DFT results

When a free-standing (101) film of 3 cation layers cut from tetragonal (P42/nmc) HfO2 (indexed on a 3.6 × 3.6 × 5.2 Å cell, bare) is calculated with r2SCAN+rVV10 (remark: not checked against measurements), the mean bond length of O bound to 3 cations (at the surface) is 2.22 Å, the mean Bader charge of O bound to 3 cations (at the surface) is -1.34 e, the mean bond length of O bound to 4 cations (at the surface) is 2.19 Å and the mean Bader charge of O bound to 4 cations (at the surface) is -1.34 e.

When a free-standing (011) slab of polar orthorhombic (Pca21) Hf0.5Zr0.5O2 with 8 cation layers (polar axis: c, ordering: alternate Hf and Zr planes, adsorbate loading per face: 3 NH3 per 37 Å²) is calculated with r2SCAN+rVV10 (remark: not checked against measurements), the mean bond length of O bound to 3 cations (at the polarization's negative face) is 2.09 Å, the mean Bader charge of O bound to 3 cations (at the polarization's negative face) is -1.30 e, the mean bond length of OH bound to 2 cations (at the polarization's negative face) is 2.20 Å and the mean Bader charge of OH bound to 2 cations (at the polarization's negative face) is -0.72 e.